Simulation summary

With DFT (PBEsol), we obtain for hexagonal Nb₂RuAl₃ (P6₃/mmc) an electrical resistivity at 300 K of 42 micro-ohm cm.